First-principles data

DD-PBE0 on HSE06 geometries predicts that the Ti interstitial in 4H-carborundum (4H polytype, charge 0, spin 1, about Cs symmetry, nucleus: Si with 4 C at 1.80 to 1.98 Å and 1 Ti at 2.20 Å, 2.2 Å from the atom with the most spin) (remark: the ground state is unsure; the isotropic part lacks core polarization) has a ²⁹Si isotropic hf coupling (A_xx + A_yy + A_zz)/3 of 11.7 MHz and a ²⁹Si anisotropic hyperfine parameter b (with A∥ = a + 2b) of -0.85 MHz. DD-PBE0 on HSE06 geometries predicts that the H interstitial complexed with a Ge atom occupying a Si lattice site in β-trisilicon tetranitride (charge 0, spin 1/2, about Cs symmetry, nucleus: Si with 4 N at 1.71 to 1.77 Å, 2.77 Å from the atom with the most spin, mean of 2 alike) (remark: this charge is never the stable one; the isotropic part lacks core polarization) has a ²⁹Si isotropic hf coupling (A_xx + A_yy + A_zz)/3 of 1.40 MHz and a ²⁹Si anisotropic hyperfine parameter b (with A∥ = a + 2b) of -1.06 MHz. DD-PBE0 on HSE06 geometries gives a substitutional Zn atom in diamond cubic elemental silicon (charge 0, spin 1, about C3v symmetry, nucleus: Si with 4 Si at 2.33 to 2.36 Å, 3.95 Å from the atom with the most spin, mean of 3 alike) (remark: the ground state is unsure; sensitive to the k-mesh; the isotropic part lacks core polarization) a ²⁹Si isotropic hf coupling (A_xx + A_yy + A_zz)/3 of 2.47 MHz and a ²⁹Si anisotropic hyperfine parameter b (with A∥ = a + 2b) of -0.73 MHz. HSE gives a C atom occupying a Si lattice site complexed with a C atom occupying an O lattice site in alpha-quartz silicon(IV) oxide (charge +1, spin 1/2, about C1 symmetry, nucleus: Si with 4 O at 1.59 to 1.70 Å, 4.01 Å from the atom with the most spin) (remark: the isotropic part lacks core polarization) a ²⁹Si isotropic hf coupling (A_xx + A_yy + A_zz)/3 of -5.25 MHz and a ²⁹Si anisotropic hyperfine parameter b (with A∥ = a + 2b) of -0.81 MHz. HSE predicts that a vacant N site complexed with a F atom occupying an O lattice site in disilicon dinitride oxide (Cmc21) (charge +1, spin 1/2, about C1 symmetry, nucleus: Si with 1 O at 1.61 Å and 2 N at 1.70 to 1.73 Å, with the most spin) (remark: this charge is never the stable one; the isotropic part lacks core polarization) has a ²⁹Si isotropic hf coupling (A_xx + A_yy + A_zz)/3 of -353 MHz and a ²⁹Si anisotropic hyperfine parameter b (with A∥ = a + 2b) of -29.0 MHz.